Simulation summary

GaAlO3 (R32), Sn substituting for Al, 1 in 8 | PET-OMAD-S (machine-learned potential) | substitutional energy 5.21 eV
GaAl (Aem2, no. 39), substitutional In on the Ga site, 1-in-16 replacement | GGA-PBE | substitutional energy 0.35 eV
GaAl3PAs3 (R3m), In substituting for Ga, 1 in 4 | SevenNet-l3i5 (machine-learned potential) | substitutional energy 0.31 eV
CdTiCl6, substitutional Nb on the Ti site in a sheet, 1-in-4 replacement | GGA-PBEsol | substitutional energy 1.55 eV
Sn2Si3C2Ge3 (Cm, no. 8), substitutional In on the Sn site (3-fold site), 1-in-6 replacement | r²SCAN | substitutional energy -0.47 eV
LiF (I4/mmm, no. 139), substitutional Hg on the Li site, +0.5% biaxial strain in the (001) plane, 1/16 doping | DFT-LDA (remark: doubtful: it includes the strain energy of another functional's geometry) | substitutional energy 7.49 eV
MgZnSe2 (P-4m2, no. 115), substitutional Ga on the Mg site, 1-in-8 replacement | MACE-MPA-0 (machine-learned potential) | substitutional energy 1.69 eV
SrPd5 (P6/mmm), Zr substituting for Sr, 1 in 6 | PET-OMat-S (machine-learned potential) | substitutional energy 0.21 eV
MgCd5Te6 (P3m1, no. 156), substitutional Cu on the Cd site (site 4 of 5), 1-in-15 replacement | r2SCAN+D4 (remark: doubtful: it includes the strain energy of another functional's geometry) | substitutional energy 1.55 eV
Se (P3121, no. 152), Bi at a substitutional site, 1-in-27 replacement | PBE+D3 (remark: doubtful: it includes the strain energy of another functional's geometry) | substitutional energy -0.06 eV
Cd2SeTe (P3m1, no. 156), substitutional S on the Se site (site 3 of 3), 1-in-9 replacement | r²SCAN | substitutional energy 0.04 eV
Ca2NiH4 (Cmmm, no. 65), substitutional Li on the Ca site, 1-in-8 replacement | GGA-PBE (remark: doubtful: it includes the strain energy of another functional's geometry) | substitutional energy 0.69 eV